Simulation summary

We ran r2SCAN+U on rhombohedral CuZnVO4 (No. 148) and found that its calculated least direct gap is 1.43 eV. We ran hybrid DFT (HSE06) on monoclinic HfZrCl8 (No. 5) and found that its calculated least direct gap is 4.47 eV and its calculated band gap with spin-orbit coupling is 4.35 eV. We ran hybrid DFT (HSE06) on AuAlTe2 (Pna21) and found that its calculated least direct gap is 1.32 eV, its density is 6.63 g/cm³ and its energy above competing phases is 31 meV/atom. We ran hybrid DFT (HSE06) on TiSn4S6 (Cc) and found that its calculated least direct gap is 2.14 eV. When trigonal ZrCuPS (No. 156) is calculated with hybrid DFT (HSE06), the calculated least direct gap is 1.06 eV. We ran hybrid DFT (HSE06) on monoclinic Cu2MgZrO4 (No. 12) and found that its calculated least direct gap is 3.28 eV. We ran hybrid DFT (HSE06) on trigonal LaCuZnSb2 (No. 156) and found that its calculated least direct gap is 0.59 eV, its density is 6.61 g/cm³ and its energy above competing phases is 55 meV/atom. When rhombohedral Cs3AsTe3 (No. 160) is calculated with hybrid DFT (HSE06), the calculated least direct gap is 1.52 eV.